Simulation summary

We ran DFT (LDA) on HSi3 in P-3m1 ((0001) plane strained biaxially by -1%) and found that its frequency of the lowest Γ-point optical mode (negative values denote imaginary frequencies) is 77.45 cm⁻¹.
When YAlO3 in Imma is calculated with SevenNet-0 (machine-learned potential), the frequency of the lowest Γ-point optical mode (negative values denote imaginary frequencies) is 105.8 cm⁻¹.
We ran DFT (r2SCAN) on ordered Ga0.5Al0.5N in P3m1 and found that its frequency of the lowest Γ-point optical mode (negative values denote imaginary frequencies) is 190.3 cm⁻¹.
When In3SbP2 in I-4m2 is calculated with LDA+SOC, the frequency of the lowest Γ-point optical mode (negative values denote imaginary frequencies) is 42.84 cm⁻¹.
When Ca2F6Sr in I4/mmm is calculated with DFT (LDA), the frequency of the lowest Γ-point optical mode (negative values denote imaginary frequencies) is 116.4 cm⁻¹.
When Ag2AlO4Sc in P-3m1 is calculated with DFT-PBE, the frequency of the lowest Γ-point optical mode (negative values denote imaginary frequencies) is 45.13 cm⁻¹, the average high-frequency dielectric constant is 5.851, the isotropically averaged refractive index n(λ → ∞) is 2.419 and the optical birefringence (extraordinary minus ordinary) is -0.081.
We ran DFT-PBEsol on CaMoO6Pb2 in Fm-3m (constrained to the Ba2CaMoO6 lattice) and found that its frequency of the lowest Γ-point optical mode (negative values denote imaginary frequencies) is -191.4 cm⁻¹.
We ran DFT-PBEsol on half-Heusler GePtTi in F-43m (+0.8% [001] uniaxial strain) and found that its frequency of the lowest Γ-point optical mode (negative values denote imaginary frequencies) is 197.9 cm⁻¹.